With SevenNet-0 (machine-learned potential), we obtain for F2OPbSn (Pmmn) an energy of formation of -1.88 eV per atom.